Simulation summary

SiHCl3* → SiCl3* + H* on Ni/Si-terminated NiSi(111) with 1.3 iPr-amd per nm², 1.54 nm² cell, iPr-amd: N,N'-diisopropylacetamidinate; RPBE//rev-vdW-DF2 (remark: the layer rearranges into a higher form than its reference, and a lower one may exist); apparent activation energy relative to the gas-phase reactant: 1.42 eV
reaction Ni(CH2CHCH2)(Cp)* → Ni(Cp)* + CH2CHCH2* on Ni-terminated δ-Ni2Si(100) (axes b < a < c) precovered with 3.8 Cl per nm², 1.05 nm² cell; r²SCAN+rVV10//rev-vdW-DF2 (remark: the same calculation in rev-vdW-DF2 missed its lab check on clean surfaces' barriers; the barrier may be too high, as the path starts above the reactants' lowest state; the layer rearranges into a higher form than its reference, and a lower one may exist); apparent activation energy relative to the gas-phase reactant: -2.08 eV